First-principles data

We ran r²SCAN+rVV10 with HSE06 band edges on GaAs(110) [F-43m] on top of Sr$_{2}$Ta$_{2}$O$_{7}$(010) [Cmcm] and found that its valence band step from the substrate to the film is 3.90 eV and its conduction band step from the substrate to the film is 0.851 eV.
We ran r²SCAN+rVV10 on Ta(110) [Im-3m] on top of AlAs(110) [F-43m] and found that its smallest cross-interface atomic separation is 2.61 Å and its potential step due to the interface dipole is 0.483 eV.
We ran r²SCAN+rVV10 on CuAu$_{3}$(111) [Pm-3m] on top of Ru(0001) [P6$_{3}$/mmc], lattice match 2 and found that its work of separation W$_{sep}$ is 3.37 J m⁻², its smallest cross-interface atomic separation is 2.59 Å and its CPD is 0.0506 eV.
When the junction between Ga$_{0.4375}$In$_{0.5625}$P and AlAs, coherently strained to (110)-oriented GaAs is calculated with HSE06+SOC, the conduction band step from the first layer to the second layer is -0.00334 eV, the valence band step from the second layer to the first layer is 0.122 eV, the theoretical band gap of the first layer is 1.85 eV and the theoretical band gap of the second layer is 1.97 eV.
When ScS(100) [Fm-3m] on top of CaF$_{2}$(110) [Fm-3m] is calculated with r²SCAN+rVV10, the smallest cross-interface atomic separation is 2.31 Å and the potential step due to the interface dipole is 1.72 eV.
We ran r²SCAN+rVV10 on MoO$_{3}$(100) [Pnma] on top of CaZn$_{2}$P$_{2}$(10-11) [P-3m1] and found that its work of separation W$_{sep}$ is 0.755 J m⁻², its smallest cross-interface atomic separation is 2.06 Å and its potential step due to the interface dipole is 2.30 eV.
We ran r²SCAN+rVV10 on Ge$_{3}$N$_{4}$(10-10) [P31c] on top of Cu$_{2}$O(110) [Pn-3m] and found that its smallest cross-interface atomic separation is 1.81 Å.
We ran r²SCAN+rVV10 on Nb$_{3}$Te$_{4}$(11-20) [P6$_{3}$/m] on top of InSiTe$_{3}$(0001) [P-31m] and found that its smallest cross-interface atomic separation is 2.97 Å and its potential step due to the interface dipole is -0.116 eV.
We ran r²SCAN+rVV10 on Na(110) [Im-3m] on top of CuAlSe$_{2}$(101) [I-42d] (remark: this method failed a lab check: work of separation) and found that its work of separation W$_{sep}$ is 0.835 J m⁻².
When ZnTe(110) [F-43m] on top of Cu$_{2}$SnS$_{3}$(010) [Cc] is calculated with r²SCAN+rVV10 with HSE06 band edges, the valence band step from the substrate to the film is 0.195 eV and the conduction band step from the substrate to the film is 1.63 eV.
We ran r²SCAN+rVV10 on ScPt(110) [Pm-3m] on top of ScPO$_{4}$(110) [I4$_{1}$/amd] (remark: this method failed a lab check: work of separation) and found that its work of separation W$_{sep}$ is 0.869 J m⁻².
When Al(111) [Fm-3m] on top of YB$_{12}$(111) [Fm-3m], lattice match 4 is calculated with r²SCAN+rVV10, the smallest cross-interface atomic separation is 2.17 Å.